Compound	Symmetry	Case	Theory	Remark	Result
TiRu3Be8	P3m1, trigonal	-	r²SCAN	-	G-modulus 144 GPa; Young's modulus E 347 GPa
LiFe3Ni12(112)	P4/mmm, tetragonal	-	r²SCAN	-	surface formation energy 2.4 J/m²
Sr2NdRuO6	Pc	(001) surface	r²SCAN	may be polar	surface formation energy 1.1 J/m²
cubic perovskite LaTiO3	-	-	r²SCAN	-	density ρ 6.41 g/cm3; decomposition energy (negative if stable) 42 meV/atom; cohesive energy 6.91 eV per atom; D(EF) 0.41 per eV per atom
Mg2Cr3TiS8(11-23)	R-3m, rhombohedral	-	r²SCAN	-	surface formation energy 0.8 J/m²
Cs2HfO3	Cmcm	-	r²SCAN	-	heat of formation -2.7 eV per atom
Sr3As14	P21/c, monoclinic	-	r²SCAN	-	bulk modulus K 22 GPa
Mo2CoB2(011)	Immm, orthorhombic	no spin	r²SCAN	-	surface formation energy 3.8 J/m²
Fe6Zn(11-23)	R-3m, rhombohedral	-	r²SCAN	-	electron work function 4.2 eV
Y2MoO6	P212121, orthorhombic	-	r²SCAN	-	G-modulus 51 GPa; Young's modulus E 136 GPa
Na2MgGeO4	Pc, monoclinic	-	r²SCAN	-	volume per atom 13 A^3/atom
TbFeAl4	Pmma, orthorhombic	-	r²SCAN	4f moments left out	largest site-resolved magnetic moment 1.37 μB; magnetisation μ0M 0.00 T; Fermi-level spin polarization magnitude 0.00 %; ferromagnetic stabilization energy relative to the lowest competing magnetic order -34.8 meV per magnetic atom
FeAl2Si2	C2/m, monoclinic	-	r²SCAN	-	theoretical VBM–CBM gap 0.0 eV
NaMoO2	R-3m, rhombohedral	-	r2SCAN+U	-	heat of formation -2.0 eV per atom
Nb2B3(151)	Cmcm, orthorhombic	-	r²SCAN	-	surface formation energy 2.7 J/m²
Co3In2Sn2(114)	Immm, orthorhombic	-	r²SCAN	-	surface formation energy 0.9 J/m²